Computed values

Task: estimate the DFT (r2SCAN) result for Al2 Ge1 Mg1 N4 (space group I4̄2m, #121).
Answer: volume 11.0 Å³ per atom

Q: What does DFT (r2SCAN) give for the (001) facet of Bi4 Rb2 Se7 (space group P2₁/m, #11)?
A: The ionization potential is 5.55 eV.

Task: estimate the r²SCAN+rVV10 result for Ba1 La3 Te4 (space group R3̄m, #166).
Answer: mean surface energy of the equilibrium shape 0.53 J/m², share of the equilibrium shape on its main form of face 100 %, flatness of the equilibrium shape 1, elongation of the equilibrium shape 1.01, sphericity of the equilibrium shape 0.81 and formation energy of a 5 nm particle -1.721 eV per atom

Task: estimate the DFT (r2SCAN) result for Ti4NH (space group I41md).
Answer: volume 12.4 Å³ per atom

Task: estimate the DFT (r2SCAN) result for CsNbN2 (space group Pbca).
Answer: formation energy -1.02 eV per atom

Q: What does the study of a defect (r²SCAN, against HSE06's band edges) give for the H interstitial (Hᵢ) in As4 Be1 Ge2 Zn1 (space group I4̄2m, #121)?
A: The defect's formation energy in mid-gap, under the growth that favours it is 1.55 eV.

Task: estimate the RPBE result for the (01-11) surface of Ga2GeSiSb2 (space group P3m1) (remark: relaxed again to a volume 8% larger than its try's).
Answer: adsorption energy of O by RPBE -0.46 eV, adsorption energy of CO by RPBE -0.56 eV and adsorption energy of O less that of CO by RPBE 0.10 eV

Q: What does DFT (r2SCAN) give for the (112̄0) facet of Gd1 O6 Rh1 Sr3 (space group R3̄c, #167)?
A: The ionization potential is 2.80 eV.

Task: estimate the hybrid DFT (HSE06) result for Ruddlesden–Popper NaNdTiO₄ (space group P4/nmm, #129).
Answer: volume 12.8 Å³ per atom

Task: estimate the DFT (r2SCAN) result for B1 Cu1 Pt2 (space group Cmcm, #63).
Answer: bulk modulus 234 GPa

Task: estimate the r²SCAN+rVV10 result for Bi1 Sb7 Te12 (space group C2/m, #12).
Answer: shear modulus 20 GPa and Young's modulus 49 GPa

Q: What does DFT (r2SCAN) give for Fe1 Mn1 Si1 (space group P3m1, #156)?
A: The shear modulus is 147 GPa and the Young's modulus is 346 GPa.

Task: estimate the HSE06 with spin-orbit coupling where it matters, at 300 K result for galena (PbS) (space group Fm3̄m, #225).
Answer: density-of-states mass of the holes in HSE06 0.24 mₑ

Task: estimate the DFT (r2SCAN) result for Cu1 La1 Se3 Sr1 (space group Pnma, #62).
Answer: elongation of the equilibrium shape 1.21, flatness of the equilibrium shape 1.16, share of the equilibrium shape on its main form of face 27 %, mean surface energy of the equilibrium shape 0.587 J/m², formation energy of a 5 nm particle -1.703 eV per atom and sphericity of the equilibrium shape 0.93

Task: estimate the r²SCAN+rVV10 result for Sc4Sb3Te (space group P63/mmc).
Answer: mean surface energy of the equilibrium shape 1.07 J/m², flatness of the equilibrium shape 1.05, elongation of the equilibrium shape 1, sphericity of the equilibrium shape 0.96 and formation energy of a 5 nm particle -1.002 eV per atom

Task: estimate the r²SCAN+U result for Cu7 Fe1 O28 Sr16 (space group P1, #1).
Answer: volume 13.9 Å³ per atom

Task: estimate the DFT (r2SCAN) result for In2 La1 Pd2 (space group P2₁/m, #11).
Answer: calculated band gap 0.00 eV

Q: What does hybrid DFT (HSE06) give for In2 Mg2 S5 (space group P3̄m1, #164)?
A: The calculated band gap is 2.16 eV.

Q: What does r²SCAN, with faces that a learned potential relaxed and DFT didn't give for Hf5Ge4 (space group Pnma)?
A: The formation energy of a 5 nm particle, from slabs that a learned potential relaxed and DFT didn't is -0.478 eV per atom.

Task: estimate the DFT (r2SCAN) result for the (131) facet of Co1 Nd1 Si2 (space group Cmcm, #63) (NM calculation).
Answer: surface energy 1.41 J/m²

Task: estimate the DFT (r2SCAN) result for Zr2MoN2 (space group P4/nmm).
Answer: formation energy -1.56 eV per atom

Task: estimate the r²SCAN+rVV10 result for Hg1 Mg2 Te3 (space group P3m1, #156).
Answer: formation energy -0.73 eV per atom

Q: What does r²SCAN+rVV10 give for Th3RuTe2 (space group P4/mmm) (remark: the magnetic order is undecided)?
A: The largest atomic moment is 0.54 μB, the magnetisation is 0.09 T, the size of the spin polarisation at Fermi level is 35 % and the lead of parallel spins over the best other order is 3 meV per magnetic atom.

Task: estimate the DFT (r2SCAN) result for Cd1 P4 Si2 Zn1 (space group I4̄, #82).
Answer: net magnetic moment 0.00 μB per atom